1. hydroxylated rutile SnO2(110), with 4.7 terminal OH and 4.7 bridging OH per nm², reaction O-SnI3* + H2O → O-SnI2(OH)* + HI (co-reactant's ligand exchange; following O-H* + SnI4 → O-SnI3* + HI; the grafted Sn is bonded to one O and one OH of the surface), cell area 1.29 nm²: r2SCAN+rVV10 (remark: this method missed its lab check on barriers; sensitive to the slab's thickness; the saddle may be that of another motion) transition-state energy above the adsorbed reactants 1.18 eV, transition-state energy relative to the separated reactants 0.48 eV, transition-state energy relative to the adsorbed products 0.01 eV, overall barrier for reaction and desorption, taken as the largest uphill energy difference from any earlier to any later state 1.45 eV